Computed values

DFT-r2SCAN gives NbTiLaO₆ [P2₁2₁2₁] a magnetization M of 0.00 μ_B/atom.
DFT-r2SCAN predicts that Ru₃ThSi₂ [P6/mmm] has a mean absorption cross section per unit volume of a small sphere in water at wavelengths from 700 to 1350 nm of 4.5 μm² per μm³ and a mean absorption cross section per unit volume of a small sphere in water at wavelengths from 400 to 700 nm of 15.4 μm² per μm³.
DFT-r2SCAN predicts that BiCaH [P4/nmm] has an E_form of -0.53 eV atom⁻¹.
r²SCAN+rVV10 gives AlSCl [P2₁/c] an E_form of -1.51 eV atom⁻¹.
DFT-r2SCAN gives WLiRbO₄ [I4̄] a calculated density of 4.33 g/cm3, an energy relative to competing phases of -12 meV/atom and a cohesive energy (E_coh) of 5.50 eV atom⁻¹.
r²SCAN+U predicts that InCoO₃ [R3c] (no spin) has a calculated density of 7.24 g/cm3.
DFT-r2SCAN gives RhNaS₂ [R3m] a hot-electron cooling rate via polar phonon emission of 0.756 eV/ps, a hot-electron polar optical phonon emission time of 28.5 fs, an effective mass m* of hot electrons of 0.435 m₀, a hot-hole −dE/dt from polar LO-phonon emission of 1.513 eV/ps, a mean time between polar-phonon emission events for a hot hole of 14.3 fs and a m* of hot holes of 1.547 m₀.
r²SCAN+rVV10 predicts that ThTi2O6 [C2/m] has a frequency of the lowest-lying optical mode of 115 cm-1, a highest phonon frequency at Γ with the non-analytical term correction of 822 cm-1 and a total hyperbolic bandwidth of 442 cm-1.
r²SCAN, with a core hole predicts that Th2RhSiP [P63/mmc] (element: Rh) has an average Rh 3d5/2 binding energy (core-hole method) of 306.99 eV and a range of Rh 3d5/2 core-level binding energies across sites of 0.00 eV.
r²SCAN+rVV10 gives PtPdAs₄ [P2₁/c] a magnetization M of 0.00 μ_B/atom.
DFT-r2SCAN predicts that LaTlS₂ [R3̄m] has a high-frequency dielectric constant ε∞ (r2SCAN) of 6.37.
time-dependent LDA predicts that antimony trichloride [P6₃/m] has a main peak position of the TDDFT energy-loss function of 19.5 eV.